At the r2SCAN+rVV10 level, C24H42As2Cl2Pt [No. 2] shows a G of 4.5 GPa, a Young's modulus E of 11.8 GPa, a Poisson's coefficient ν of 0.33, a ρ_calc of 1.88 g/cc, a hydrostatic bulk modulus of 11.1 GPa and a universal anisotropy index (5G_V/GR + KV/KR − 6) of 1.5.